DFT results

non-crystalline HfO2 with 6.7 surface OH groups per square nanometer, reaction Hf(NMe2)4 → HfC8H24N4(H)* (in which the surface's O-H bond parts, with what it took from the surface in brackets; Hf(NMe2)4 = tetrakis(dimethylamido)hafnium) at a full inhibitor layer of phenylphosphonic acid (bound by PhPO3H2 + OH* → PC6H5O3* + H* + H2O; 3.3 per nm²), less one molecule per cell,, A = 1.19 nm², P = 10 Pa | transition-state theory on ωB97M-V//r2SCAN+rVV10 (remark: not checked against measurements; from a constrained structure, not a true saddle; one patch of a glass that a learned potential made; the top may be a constrained point on the way into the layer; with estimated vibrations) | log10 of the rate constant of the reaction from the adsorbed state in s⁻¹ (250 °C): 4.8
pristine (100) surface of TiN, H2 adsorbed on a full inhibitor layer of pyrrole (bound by pyrrole → C4H4N* + ½ H2; 3.9 per nm²), in-plane cell area 1.78 nm² | r2SCAN+rVV10 (remark: includes a rearrangement of the surface) | change in the cell's dipole moment on adsorption (positive if its positive end points outward): -0.02 e Å | change in work function on adsorption: 0.02 eV | zero-point correction to the adsorption energy: 0.15 eV | harmonic entropy of adsorption (250 °C, 1 bar): -116 J/(mol K)
amorphous SiO2 with 4.1 OH per nm², reaction [C8H18O3P]* + Ru(tmm)(CO)3 → [C8H18O3P]Ru(tmm)(CO)2* + CO (Ru(tmm)(CO)3 = tricarbonyl(trimethylenemethane)ruthenium) at a full inhibitor layer of octylphosphonic acid (bound by OctPO3H2 + OH* → PC8H18O3* + H2O; 4.1 per nm²), less one molecule per cell,, 1.45 nm² cell | ωB97M-V//r2SCAN+rVV10 (remark: not checked against measurements; an unconfirmed saddle; one patch of a glass that a learned potential made; the reference layer relaxed to a lower form; the slab has a lower form) | transition-state energy (relative to the separated reactants): 1.45 eV | activation barrier (from the adsorbed state): 2.07 eV
bare Ru(0001) slab, reaction HfCp(NMe2)3 → C11H22HfN3* + H* (by C-H scission; HfCp(NMe2)3 = (cyclopentadienyl)tris(dimethylamido)hafnium) at a full inhibitor layer of butyl(dimethylamino)dimethylsilane (bound by SiMe2(nBu)(NMe2) → SiC8H20N* + ½ H2; 1.9 per nm²), in-plane cell area 1.57 nm² | r2SCAN+rVV10 (remark: the inhibitors move aside, over an unknown barrier) | reacting C-H distance at the transition state: 1.88 Å | reacting H-Ru distance at the transition state: 3.75 Å | reacting C-Ru distance at the transition state: 3.85 Å